Simulation summary

a-InGaZnO$_{4}$ (cooling rate 3 K/ps), O atom (bonded to 1 In and 2 Ga; to 1 In, 2 Ga and 1 Zn without the defect; 2.75 Å from the defect) at interstitial H (charge +1; as a hydroxyl; nearest metals Ga at 2.3 Å, Ga at 2.7 Å, In at 2.8 Å, Zn at 2.9 Å and In at 3.0 Å) by LAK on r²SCAN geometries (remark: such values missed their lab check; a learned potential made the glass; includes a lasting rearrangement of the glass; the sign means little, as η is near 1) => ¹⁷O NMR quadrupolar coupling parameter C_Q 4.20 MHz
SiH$_{2}$Br$_{2}$ adspecies on the Si termination of C54 TiSi$_{2}$(111) by rev-vdW-DF2 (remark: some starts fell apart, so it may be short-lived) => change in zero-point energy upon adsorption -0.05 eV, net adsorbate charge (Bader partitioning of the electron density) -0.73 e, adsorbate-induced work function change, one adsorbate per 1.36 nm² 0.54 eV, highest-frequency harmonic mode of the adsorbate 2072 cm-1
acid dissociation [Zn(C$_{2}$H$_{6}$O$_{7}$P$_{2}$)(H$_{2}$O)$_{4}$] ⇌ [Zn(C$_{2}$H$_{5}$O$_{7}$P$_{2}$)(H$_{2}$O)$_{4}$]⁻ + H⁺ in water, ligand, in any protonation state: 1-hydroxyethane-1,1-diphosphonate by r²SCAN-D4/SMD//B3LYP-D4 with no outer waters and a literature proton hydration energy (remark: the same calculation in ωB97M-V/SMD missed its lab check; the method's mean absolute error on like measurements is 4.0 log units) => pKa value at 25 °C 3.7
[010] symmetric tilt grain boundary with (105) boundary plane in C11b WSi$_{2}$ by DFT-PBEsol (remark: not checked against measurements) => ideal work of separation 3.82 J m⁻²
interstitial H in amorphous In-Ga oxide (In:Ga = 1:5), 180-atom sample no. 7 by DFT-r2SCAN (remark: a learned potential made the glass; not checked against measurements; the RPA puts such levels lower in energy) => position of the (+1/-1) defect level below the bottom of the conduction band (energetically most favourable site for each charge, hydride centres only at -1) -0.64 eV, +1/-1 transition level depth below the conduction band edge, from the global-minimum site of each charge state -0.55 eV
α-cristobalite SiO$_{2}$(101) slab terminated by 4.9 single Si–OH groups per nm² of surface, etch step (*O)SiF3 + MeOH(g) → *OH + SiF3(OCH3)(g) (MeOH breaking the last Si-O back bond; once the site has reacted with 2 HF), 1.63 nm² supercell by HSE06-D3(BJ)//r²SCAN+rVV10 with a ωB97M-V cluster correction (remark: not checked against measurements) => reactant adsorption energy (negative if bound) -0.74 eV, ΣE(isolated products) − ΣE(isolated reactants) 0.28 eV, reaction energy from separated reactants to adsorbed products -0.36 eV, desorption energy of the gas-phase product 0.63 eV
amorphous 1:3:2 indium-gallium-zinc oxide, O atom (bonded to 1 In and 2 Ga; 2.46 Å from the defect) at an O vacancy (charge 0; the missing O was bonded to 1 In and 3 Ga; nearest metals Ga at 1.4 Å, Ga at 1.5 Å, Ga at 2.4 Å, In at 2.4 Å and Ga at 3.2 Å) by DFT-r2SCAN (remark: not checked against measurements; a learned potential made the glass; with the core hole its sign may differ) => initial-state ΔBE(O 1s) vs. the O mean in the defect-free film 0.12 eV, initial-state contribution to the O 1s binding energy shift, referenced to the same atom with no defect present 0.20 eV
NaCl-type Ga$_{0.75}$Sc$_{0.25}$N with B substituting 2.08% of the cations, zero external stress, random alloy modelled by one Ga$_{35}$Sc$_{12}$BN$_{48}$ SQS by HSE06 on r²SCAN+rVV10 geometries (remark: the same calculation in r2SCAN+rVV10 missed its lab check) => energy relative to the wurtzite phase 524.7 meV per formula unit
gaseous Sn(O2CH)⁻, triplet, rearranged, anion of: (formato)tin by PBE0-D3(BJ)//ωB97X-D3(BJ) (remark: the singlet is spin-contaminated, so the true gap is probably about twice this) => electronic energy of the singlet state with respect to the triplet state 0.23 eV
vacancy-compensated Y-doped Pca2₁ HfO$_{2}$, Y on 6.25% of cation sites and vacancies on 1.56% of O sites, (111) film, -1% biaxial strain, one Hf$_{30}$Y$_{2}$O$_{63}$ SQS by HSE06 on r²SCAN+rVV10 geometries (remark: not checked against measurements) => calculated E$_{g}$ (counting any defect levels) 4.91 eV
the gas-phase dissociative ionization e⁻ + Si(OH)3(OEt) → Si(OH)3 + OEt⁺ (rearranged) + 2 e⁻ by CCSD(T)//ωB97X-D3(BJ) (remark: not checked against measurements) => thermochemical threshold E$_{th}$(0 K) 11.72 eV
gas-phase reaction GaCl2(dmae) → GaCl2 + dmae, dmae: 2-dimethylaminoethoxo by ωB97M(2)//PBE0-D3(BJ) (remark: not checked against measurements) => BDE at 298 K 481.1 kJ/mol
O vacancy near the interface of orthorhombic Hf$_{0.5}$Zr$_{0.5}$O$_{2}$(100) on amorphous SiO$_{2}$, a-SiO$_{2}$ side, 1.9 Å from interface 1, site with 2 Si nearest neighbors by TASK (remark: one site in one model; a metastable level in HSE06; the defect moves or rebonds away from this site; a nearby site is lower; a lower state of another sort isn't counted; not converged with the cell's size; the same calculation in HSE06 missed its lab check) => Fermi energy, from the orthorhombic Hf$_{0.5}$Zr$_{0.5}$O$_{2}$ VBM, at which charge states +2 and +1 are equally stable 3.76 eV
Ca$_{5}$Hg$_{3}$ [I4/mcm, No. 140], r2SCAN-relaxed structure by DFT-HSE06 => resistivity–mean free path product for transport along a, constant-λ approximation 24.6 ×10⁻¹⁶ Ω m², resistivity–mean free path product for transport along c, constant-λ approximation 17.5 ×10⁻¹⁶ Ω m², ratio λ/⟨σ⟩ of mean free path to direction-averaged conductivity (constant λ) 21.6 ×10⁻¹⁶ Ω m²
the gas-phase dissociative electron attachment e⁻ + BH(NEtMe) → B(NEtMe) + H⁻ by ωB97M-V//ωB97X-D3(BJ) (remark: not checked against measurements) => thermochemical threshold E$_{th}$(0 K) 2.09 eV
one Re atom on free-standing graphene with a single C vacancy by RPBE on r²SCAN+rVV10 geometries (remark: not checked against measurements; assumes that the spin changes freely; leaving the opening costs more) => through-plane migration barrier across the sheet from the landing site 3.82 eV
dissociation of adsorbed CH$_{2}$C(O)O into adsorbed CHC(O)O and H on Rh(111) by harmonic transition-state theory on optB88-vdW//rev-vdW-DF2 (remark: the same calculation in rev-vdW-DF2 missed its lab check on barriers) => lg(k$_{fwd}$/s⁻¹) at 200 °C 5.6, lg(k$_{fwd}$/s⁻¹) at 300 °C 7.0, lg(k$_{fwd}$/s⁻¹) at 400 °C 8.0, log10 of the reverse rate constant in s⁻¹ at 300 °C, per site at unit coverages 8.2
GaN(0001) with an overlayer of HfO$_{2}$, Hf atom (bonded to 5 O at 2.01 to 2.28 Å and 1 N at 2.25 Å; 1.1 Å into the amorphous HfO2 from the interface at the N face (000-1) of GaN) in a stack by DFT-HSE06 (remark: one small model of the interface) => net charge on Hf from ground-state IAO population analysis 1.49 e
the gas-phase dissociation HF → F + H by ωB97M-V//ωB97X-D3(BJ) (remark: not checked against measurements) => bond cleavage energy at 0 K 5.75 eV
3C-SiC [F-43m], Zn on C's site, charge +1, 3 unpaired electrons, no free-carrier scattering, 1e20 defects/cm³ by r²SCAN + T-matrix and Boltzmann transport (remark: this method missed its lab check on dopants that give free carriers; the defect's scattering is probably a little low; leaves out scattering by the defect's spin or reorientation) => mean phonon-defect scattering rate at 2 THz (force-constant perturbation only) 0.17 ns⁻¹, mean phonon-defect scattering rate at 3 THz (force-constant perturbation only) 0.98 ns⁻¹, mean phonon-defect scattering rate at 4 THz (force-constant perturbation only) 4.2 ns⁻¹, mean phonon-defect scattering rate at 6 THz (force-constant perturbation only) 150 ns⁻¹, mean phonon-defect scattering rate at 8 THz (force-constant perturbation only) 140 ns⁻¹, mean phonon-defect scattering rate at 12 THz (force-constant perturbation only) 100 ns⁻¹
MgO, interstitial oxygen (O$_\text{i}$), charge 0, atom: O with 6 Mg at 2.05 to 2.17 Å and 1 O at 2.53 Å, 3.7 Å from the defect by HSE06 ΔSCF on r²SCAN geometries (remark: such values missed their lab check) => O 1s BE shift vs. pristine crystal -0.24 eV
amorphous gallium zinc oxide with an atomic Ga:Zn ratio of 1:5, Zn atom (bonded to 4 O; 3.09 Å from the defect) at interstitial H (charge +1; as a hydroxyl; nearest metals Ga at 2.3 Å, Zn at 2.6 Å, Ga at 2.7 Å, Zn at 2.9 Å and Zn at 3.1 Å) by LAK on r²SCAN geometries (remark: such values missed their lab check; a learned potential made the glass) => C_Q(⁶⁷Zn) -22.9 MHz
SiH$_{2}$I(ads) on Mo(321) by rev-vdW-DF2 (remark: some starts fell apart, so it may be short-lived) => shortest Si-Mo distance (adsorbate Si, surface Mo) 2.50 Å, shortest H-Mo distance (adsorbate H, surface Mo) 1.86 Å, longest Si–H bond in the adsorbed species 1.71 Å, d_Si–I of the adsorbed species 2.49 Å
T-phase (P42/nmc) ZrO$_{2}$ (001) film with 8 layers of metal ions and vacuum on both sides, indexed to lattice parameters 3.6, 3.6 and 5.2 Å, clean slab with relaxed in-plane lattice vectors, areas of the bulk-truncated slab by r²SCAN on r²SCAN+rVV10 geometries (remark: not checked against measurements) => energy of the parent bulk crystal relative to the bulk monoclinic (P21/c) phase 79.8 meV per cation